Crystal, Space group, System, Functional, Density of states within about 0.4 eV of the Fermi level [states/eV per atom]
CaZn3Ga, I4mm, "substitutional Hg impurity at the Ga site (HgGa), sublattice concentration 1/5", SOGGA, 0.417
BaCaCuO3, P-1, "Pb substituting for Ba, 1 in 6", HSE06 hybrid DFT, 0.093